monoclinic BrCl5Cs2Pb2 (Cm) by DFT-r2SCAN → average electron effective mass 0.81 m₀
trigonal O9Sn2Sr3Ti (P-3m1) by DFT-PBEsol → average electron effective mass 0.52 m₀